Calculated properties

At the DFT-PBE level, YLuSe2F2 in R-3m, no. 166 (under biaxial strain of -1.6% in the (0001) plane) shows an effective mass of electrons of 0.49 m0. According to DFT-PBE, Rb6Cl5Br in Cmmm has an effective mass of electrons of 0.35 m0. According to rev-vdW-DF2, CdH2O2 in P-3m1 (+4.5% uniaxial strain along [11-20]) has an effective mass of electrons of 0.31 m0. According to PBE+D3(BJ), SnSb2O6 in R3, no. 146 (+1.5% strain along [11-20], no Poisson relaxation) has an effective mass of electrons of 1.36 m0. At the PW91 level, strontium aluminum niobate (Sr2AlNbO6) in P4/mmm, no. 123 (under biaxial strain of -3% in the (100) plane) (remark: doubtful) shows an effective mass of electrons of 0.41 m0. According to DFT-PBEsol, BeCdNCl in P3m1 has an effective mass of electrons of 0.20 m0. According to SCAN, HfGeTi2O8 in Pmm2, no. 25 (under biaxial strain of -2% in the (001) plane) has an effective mass of electrons of 0.59 m0. According to DFT-r2SCAN, nickel phosphorus trisulfide (NiPS3) in C2/m, no. 12 (under biaxial strain of +1% in the (001) plane) (remark: doubtful) has an effective mass of electrons of 1.80 m0.